First-principles data

1. wurtzite AlN (space group P63mc), Sc–Ca defect pair (Sc_Al–Ca_Al), charge -1, atom: Ca with 4 N at 2.20 to 2.24 Å, part of the defect: r²SCAN Bader charge of Ca (ground state) 1.39 e
2. wurtzite GaN (space group P63mc), Ca on Ga's site next to interstitial Ga, charge +2, atom: Ca with 6 N at 2.09 to 2.65 Å and 5 Ga at 2.48 to 2.63 Å, part of the defect: r²SCAN Bader charge of Ca (ground state) 1.29 e